At the r²SCAN+rVV10 level, o-silicon phosphide shows a net magnetic moment μ of 0.00 Bohr magnetons per atom.
At the r2SCAN level, PbHg$_{2}$O$_{4}$ (C2/m) shows an E$_{f}$ of -0.62 eV atom⁻¹.
At the r2SCAN level, a (031)-oriented surface of SrV$_{2}$O$_{5}$ (Pmmn) shows a surface energy γ of 0.99 J m-2.
According to r2SCAN, rock-salt ThC (Fm-3m) (no spin) has a V/N of 19.3 Å^3/atom.